Computed values

CAM-B3LYP predicts that Rb2Be8As5P (P2/m) (remark: doubtful: it includes the strain energy of another functional's geometry) has an E_mix (ref. RbBe4P3 and RbBe4As3, both R-3m) of 8.324 meV per atom.